Computed values

Antisite disorder in VSi2 (P6222) (long-range order parameter 0.76, where 1 is ordered and 0 random, begun with parallel moments) was studied in LDA on PBEsol geometries, where its mean absolute local magnetic moment equals 0.00 Bohr magnetons and its maximum absolute atomic magnetic moment equals 0.00 Bohr magnetons. Within LDA on PBEsol geometries, a-Co65Ta35 (melt-quench structure, spins initialised parallel) (remark: from only two cells; a learned potential made the glass) is found to have a mean local moment magnitude of 0.02 Bohr magnetons and a largest local magnetic moment magnitude of 0.49 Bohr magnetons. a-Co65W35 (melt-quench structure, spins initialised parallel) was studied in r2SCAN on PBEsol geometries (remark: not fully relaxed; this functional tends to overestimate metals' moments; a learned potential made the glass), where its mean local moment magnitude equals 0.76 Bohr magnetons and its largest local magnetic moment magnitude equals 1.89 Bohr magnetons. Randomly placed Al vacancies in RuAl (Pm-3m) (2.8 per 100 lattice sites, or 6% of the Al sites, begun with parallel moments) was studied in r2SCAN on PBEsol geometries (remark: this functional tends to overestimate metals' moments; relaxed without spin), where its mean absolute local magnetic moment equals 0.07 Bohr magnetons and its maximum absolute atomic magnetic moment equals 0.95 Bohr magnetons. Within PBEsol, randomly distributed Ni_Si substitutional defects in orthorhombic dinickel silicide (Pnma, #62) (12.0 per 100 lattice sites, i.e. 36% of the Si sublattice, ferromagnetic initialization) (remark: a cell changed shape, which a film might not allow) is found to have a mean absolute local magnetic moment of 0.01 Bohr magnetons and a maximum absolute atomic magnetic moment of 0.13 Bohr magnetons. Within LDA on PBEsol geometries, randomly located silicon vacancy defects (V_Si) in cubic trivanadium silicide (Pm-3n, #223) (6.2 per 100 lattice sites, i.e. 25% of the Si sublattice, ferromagnetic initialization) (remark: many defects may have changed form on relaxing) is found to have a mean absolute local magnetic moment of 0.00 Bohr magnetons and a maximum absolute atomic magnetic moment of 0.00 Bohr magnetons. Within r2SCAN on PBEsol geometries, randomly placed Ti atoms on Al sites in Al3Ti (I4/mmm) (D022 structure, 3.1 per 100 lattice sites, or 4% of the Al sites, begun with parallel moments) (remark: this functional tends to overestimate metals' moments; relaxed without spin) is found to have a mean absolute local magnetic moment of 0.02 Bohr magnetons and a maximum absolute atomic magnetic moment of 0.59 Bohr magnetons. Randomly placed Ru atoms on Al sites in Ru2Al3 (I4/mmm) (6.0 per 100 lattice sites, or 10% of the Al sites, begun with parallel moments) was studied in r2SCAN on PBEsol geometries (remark: this functional tends to overestimate metals' moments), where its mean absolute local magnetic moment equals 0.05 Bohr magnetons and its maximum absolute atomic magnetic moment equals 1.57 Bohr magnetons.